DFT results

TaNb$_5$ (F-43m) by MACE-MPA-0 (machine-learned potential) -> bulk modulus 181 GPa
FeCuPt3Pd4 (Fmm2) by EAM (force field) -> bulk modulus 234 GPa
Y$_3$Rh$_2$In (P4/mmm) by PET-MAD-S 1.6 (machine-learned potential) -> bulk modulus 77 GPa
La$_3$YCu$_4$S$_4$Te$_4$ (P1) by DFT (PBEsol) -> bulk modulus 70 GPa
Rb$_2$CaZn$_2$Se$_4$ (C2/m) by DFT (PBEsol) -> bulk modulus 28 GPa
Na2InGaS4 (I-4) by DFT (r2SCAN) -> bulk modulus 34 GPa
Co$_6$Ni$_7$Cu (P3m1) by EAM (force field) -> bulk modulus 167 GPa
Ca$_2$Zn$_4$AlSn$_3$ (C222) by DFT (r2SCAN) -> bulk modulus 60 GPa
Mg$_2$Rh$_3$Ge$_2$ (R-3m) by DFT (PBEsol) -> bulk modulus 127 GPa
Pd4Ag3AuZn2 (Amm2) by DFT (r2SCAN) -> bulk modulus 140 GPa
Fe3Ga (I4/mmm) by DFT (PBEsol) -> bulk modulus 204 GPa
Ba$_4$SrCaO$_6$ (C2/m) by DFT (r2SCAN) -> bulk modulus 81 GPa